Calculated properties

r2SCAN meta-GGA gives orthorhombic Fe2PdAl2B2 in Cmmm an elastic modulus c44 of 121 GPa, an elastic modulus c55 of 132 GPa and an elastic modulus c66 of 120 GPa.
r2SCAN meta-GGA predicts that MgNiIrSn in I-4m2 has an elastic modulus c11 of 234 GPa, an elastic modulus c12 of 99.3 GPa, an elastic modulus c13 of 144 GPa, an elastic modulus c33 of 195 GPa, an elastic modulus c44 of 90.4 GPa and an elastic modulus c66 of 83.5 GPa.
r2SCAN meta-GGA predicts that orthorhombic Sc2ZnAl5 in Pbam has an elastic modulus c44 of 84.1 GPa, an elastic modulus c55 of 84.3 GPa and an elastic modulus c66 of 72.6 GPa.
r2SCAN meta-GGA gives triclinic BaV10S16 in P-1 an elastic modulus c45 of 0.0 GPa, an elastic modulus c46 of -0.2 GPa and an elastic modulus c56 of 9.7 GPa.
r2SCAN meta-GGA predicts that monoclinic Bi5CuS8 in C2 has an elastic modulus c44 of 14.2 GPa, an elastic modulus c55 of 25.1 GPa, an elastic modulus c66 of 36.4 GPa, an elastic modulus c15 of -7.5 GPa, an elastic modulus c25 of -3.5 GPa and an elastic modulus c35 of -4.6 GPa.
r2SCAN meta-GGA gives monoclinic CaAuSi2 in P21/m an elastic modulus c11 of 141 GPa, an elastic modulus c12 of 53.0 GPa, an elastic modulus c13 of 43.4 GPa, an elastic modulus c22 of 165 GPa, an elastic modulus c23 of 63.8 GPa and an elastic modulus c33 of 174 GPa.
r2SCAN meta-GGA predicts that monoclinic Sr2(PO4)I in P21/c has an elastic modulus c46 of -8.2 GPa.
r2SCAN meta-GGA predicts that cubic Nb6IrGa in Pm-3 has an elastic modulus c11 of 370 GPa, an elastic modulus c12 of 120 GPa and an elastic modulus c44 of 75.6 GPa.
r2SCAN meta-GGA gives tetragonal TmCoIn5 in P4/mmm an elastic modulus c11 of 138 GPa, an elastic modulus c12 of 45.5 GPa, an elastic modulus c13 of 51.9 GPa, an elastic modulus c33 of 136 GPa, an elastic modulus c44 of 34.5 GPa and an elastic modulus c66 of 42.5 GPa.
r2SCAN meta-GGA gives tetragonal Ta5CrRu4 in P4/mmm an elastic modulus c11 of 456 GPa, an elastic modulus c12 of 152 GPa, an elastic modulus c13 of 184 GPa, an elastic modulus c33 of 370 GPa, an elastic modulus c44 of 83.0 GPa and an elastic modulus c66 of 86.3 GPa.
r2SCAN meta-GGA predicts that tetragonal MoPd2Au in P4/mmm has an elastic modulus c11 of 351 GPa, an elastic modulus c12 of 103 GPa, an elastic modulus c13 of 153 GPa, an elastic modulus c33 of 257 GPa, an elastic modulus c44 of 72.8 GPa and an elastic modulus c66 of 42.0 GPa.
r2SCAN meta-GGA gives LuNiAl2 in Cmcm an elastic modulus c44 of 79.4 GPa, an elastic modulus c55 of 116 GPa and an elastic modulus c66 of 66.8 GPa.
r2SCAN meta-GGA predicts that monoclinic Sc3Ag4Al2 in C2/m has an elastic modulus c11 of 139 GPa, an elastic modulus c12 of 71.6 GPa, an elastic modulus c13 of 60.3 GPa, an elastic modulus c22 of 178 GPa, an elastic modulus c23 of 63.7 GPa and an elastic modulus c33 of 123 GPa.
r²SCAN+U gives orthorhombic CsCe2Br7 in Pnma an elastic modulus c44 of 7.5 GPa, an elastic modulus c55 of 4.8 GPa and an elastic modulus c66 of 1.4 GPa.
r2SCAN meta-GGA predicts that trigonal Eu3Cu2Zn2P4 in P-3m1 has an elastic modulus c11 of 166 GPa, an elastic modulus c12 of 39.1 GPa, an elastic modulus c13 of 41.9 GPa, an elastic modulus c33 of 116 GPa, an elastic modulus c44 of 45.8 GPa and an elastic modulus c14 of -4.7 GPa.
r2SCAN meta-GGA gives tetragonal Mg2AuBi in P4/mmm an elastic modulus c11 of 94.8 GPa, an elastic modulus c12 of 54.1 GPa, an elastic modulus c13 of 47.7 GPa, an elastic modulus c33 of 67.8 GPa, an elastic modulus c44 of 5.7 GPa and an elastic modulus c66 of 23.0 GPa.
r²SCAN+rVV10 gives Ba6Sb3As in P21/c an elastic modulus c11 of 37.6 GPa, an elastic modulus c12 of 23.4 GPa, an elastic modulus c13 of 17.1 GPa, an elastic modulus c22 of 55.8 GPa, an elastic modulus c23 of 18.0 GPa and an elastic modulus c33 of 28.4 GPa.
r2SCAN meta-GGA predicts that PtAg5 in P-62m has an elastic modulus c11 of 176 GPa, an elastic modulus c12 of 107 GPa, an elastic modulus c13 of 86.2 GPa, an elastic modulus c33 of 202 GPa and an elastic modulus c44 of 28.7 GPa.
r²SCAN+rVV10 gives tetragonal lithium tetraiodoaluminate (LiAlI4) in I-4 an elastic modulus c11 of 14.7 GPa, an elastic modulus c12 of 4.4 GPa, an elastic modulus c13 of 9.4 GPa, an elastic modulus c33 of 16.4 GPa, an elastic modulus c44 of 9.0 GPa and an elastic modulus c66 of 5.1 GPa.
r2SCAN meta-GGA gives trigonal Ti6N in P-31m an elastic modulus c11 of 247 GPa, an elastic modulus c12 of 91.4 GPa, an elastic modulus c13 of 77.9 GPa, an elastic modulus c33 of 273 GPa, an elastic modulus c44 of 71.7 GPa and an elastic modulus c15 of 13.4 GPa.
r²SCAN+U predicts that triclinic nickel metavanadate has an elastic modulus c44 of 67.7 GPa, an elastic modulus c55 of 68.3 GPa, an elastic modulus c66 of 53.9 GPa, an elastic modulus c14 of 4.3 GPa, an elastic modulus c15 of -2.5 GPa and an elastic modulus c16 of -3.5 GPa.
r2SCAN meta-GGA predicts that orthorhombic K3(CO3)2 in Pnnm has an elastic modulus c44 of 2.8 GPa, an elastic modulus c55 of 11.7 GPa and an elastic modulus c66 of 12.8 GPa.
r2SCAN meta-GGA predicts that CaLaZn3 in Cmcm has an elastic modulus c11 of 39.2 GPa, an elastic modulus c12 of 31.9 GPa, an elastic modulus c13 of 35.4 GPa, an elastic modulus c22 of 73.2 GPa, an elastic modulus c23 of 36.8 GPa and an elastic modulus c33 of 90.7 GPa.
r2SCAN meta-GGA gives Sr(BF4)2 in C2/m an elastic modulus c11 of 115 GPa, an elastic modulus c12 of 35.5 GPa, an elastic modulus c13 of 38.5 GPa, an elastic modulus c22 of 106 GPa, an elastic modulus c23 of 17.3 GPa and an elastic modulus c33 of 65.4 GPa.
r²SCAN+rVV10 predicts that tetragonal Tl5Te3 in I4/mcm has an elastic modulus c11 of 52.1 GPa, an elastic modulus c12 of 15.5 GPa, an elastic modulus c13 of 27.8 GPa, an elastic modulus c33 of 43.0 GPa, an elastic modulus c44 of 18.1 GPa and an elastic modulus c66 of 16.3 GPa.
r2SCAN meta-GGA predicts that triclinic NaTbSi2O6 in P-1 has an elastic modulus c44 of 40.5 GPa, an elastic modulus c55 of 63.0 GPa, an elastic modulus c66 of 37.9 GPa, an elastic modulus c14 of -9.3 GPa, an elastic modulus c15 of -5.6 GPa and an elastic modulus c16 of 10.1 GPa.
r2SCAN meta-GGA predicts that monoclinic Zr4Co3Rh in Pm has an elastic modulus c46 of 2.0 GPa.
r2SCAN meta-GGA gives hexagonal La3Pt2ZnIn3 in P-62m an elastic modulus c11 of 122 GPa, an elastic modulus c12 of 48.3 GPa, an elastic modulus c13 of 69.0 GPa, an elastic modulus c33 of 125 GPa and an elastic modulus c44 of 45.9 GPa.
r2SCAN meta-GGA predicts that trigonal Nb3Fe8Al in P3m1 has an elastic modulus c11 of 290 GPa, an elastic modulus c12 of 100 GPa, an elastic modulus c13 of 91.9 GPa, an elastic modulus c33 of 308 GPa, an elastic modulus c44 of 71.2 GPa and an elastic modulus c14 of 0.1 GPa.
r²SCAN+U+rVV10 predicts that triclinic ZnMn3O10 in P-1 has an elastic modulus c11 of 215 GPa, an elastic modulus c12 of 50.2 GPa, an elastic modulus c13 of 6.5 GPa, an elastic modulus c22 of 219 GPa, an elastic modulus c23 of 5.5 GPa and an elastic modulus c33 of 26.8 GPa.
r2SCAN meta-GGA predicts that cubic LiRhAl2 in Fm-3m has an elastic modulus c11 of 173 GPa, an elastic modulus c12 of 109 GPa and an elastic modulus c44 of 106 GPa.
r²SCAN+U gives monoclinic CaMn2O6 in C2/m an elastic modulus c46 of 15.6 GPa.